Calculated properties

According to r2SCAN meta-GGA, Ca2BiNbO6 (space group I4/m) has a CBM effective mass of 0.64 m_e.

According to r2SCAN meta-GGA, HgSn3 (space group P63/mmc) (remark: doubtful: the k-mesh, or the interpolation on it, may be too coarse) has a density of states N(E) averaged over approximately EF ± 0.2 eV of 0.435 states/eV per atom.